First-principles data

HoAs in Fm-3m, +3% biaxial strain in the (110) plane, other dimensions held by PET-OMat-S (machine-learned potential) (remark: not the ground state) -> total energy per atom referenced to zero strain 23.10 meV/atom, average in-plane normal stress (+ tensile, − compressive) 4.776 GPa